Calculated properties

| Compound | Method | Remark | Thermal conductivity (Allen-Feldman, 300 K) [W/(m·K)] | Thermal diffusivity (300 K) [mm²/s] |
|---|---|---|---|---|
| amorphous Ge25Se38Te37 | r2SCAN+rVV10 | a learned potential made the glass; this method failed its lab check; its conductivities tend to be low | 0.122 | 0.102 |
| amorphous 38.8La2O3-33.6Al2O3-27.6HfO2 (mol%) | r2SCAN+rVV10 | a learned potential made the glass; this method failed its lab check; its conductivities tend to be low | 0.770 | 0.346 |
| amorphous 86.4HfO2-10.2Y2O3-3.4La2O3 (mol%) | r2SCAN+rVV10 | a learned potential made the glass; this method failed its lab check; its conductivities tend to be low | 0.855 | 0.338 |
| amorphous 34.2La2O3-65.8TiO2 (mol%) | r2SCAN+rVV10 | a learned potential made the glass; this method failed its lab check; its conductivities tend to be low | 0.796 | 0.346 |